DFT results

Compound  System  Functional  Remark  Ionization potential [eV]
Se6 Sn1 Ti1 Zr1  2D sheet  DFT-r2SCAN  -  6.0
Ge1 S1  2D sheet, +1.5% uniaxial strain along a shortest lattice vector  PBE+D3  -  5.1
Se1 Te1 W1  2D sheet  DFT-HSE06  doubtful  5.7
Bi1 S3 Sb1  2D sheet, +6% biaxial strain in its plane  DFT-PBE  doubtful  6.3